First-principles data

[DFT (r2SCAN)] Ca₂Rh₄ZnGa₃ [P4̄m2], (001) surface plane, Ga termination above 2 Rh and, on the other side, Ca termination above Rh: surface energy averaged over both terminations = 1.36 J/m2, mean tensile surface stress averaged over in-plane directions = 0.9 N/m